DFT results

- 4H-CSi, sodium substitutional on carbon, 4H polytype, C(h) site, +2 charge state, 1 unpaired electron, off-site Na akin to an interstitial adjacent to a vacancy: r²SCAN displacement of Na from the lattice site 1.20 Å